Computed values

AgAu5Ga [P4/mmm]
functional: DFT (r2SCAN)
bulk modulus B: 127 GPa